non-crystalline SiO2 with 4.1 surface OH groups per square nanometer, reaction O-H* + MoF6 → O-MoF5* + HF at a full inhibitor layer of (dimethylamino)trimethylsilane (bound by SiMe3(NMe2) + H* → SiC3H9* + C2H7N; 2.8 per nm²), less one molecule per cell,, 1.45 nm² cell | HSE06-D3(BJ)//r2SCAN+rVV10 (remark: not checked against measurements; one patch of a glass that a learned potential made; the slab has a lower form) | transition-state energy (relative to the separated reactants) 0.70 eV | activation barrier (from the adsorbed state) 1.15 eV | reaction energy (from the separated reactants to the adsorbed products) -0.18 eV | reaction energy (from the separated reactants to the separated products) 0.05 eV
bare Ru(0001) slab, reaction [C6H15O3Si]* + RuCp2 → C5H5* + [C6H15O3Si]Ru(C5H5)* (RuCp2 = bis(cyclopentadienyl)ruthenium) at a full inhibitor layer of trimethoxy(propyl)silane (bound by Si(nPr)(OMe)3 → SiC6H15O3* + ½ H2; 1.9 per nm²), 1.57 nm² cell | r2SCAN+rVV10 (remark: not checked against measurements; a structure isn't fully relaxed; from a constrained structure, not a true saddle) | transition-state energy (relative to the separated reactants) 3.91 eV | activation barrier (from the adsorbed state) 4.64 eV
bare W(110) slab, reaction Ru(tmm)(CO)3 → C7H5O3Ru* + H* (by C-H scission; Ru(tmm)(CO)3 = tricarbonyl(trimethylenemethane)ruthenium), 1.13 nm² cell | r2SCAN+rVV10 (remark: this method missed its lab check on barriers) | transition-state energy (relative to the separated reactants) -5.78 eV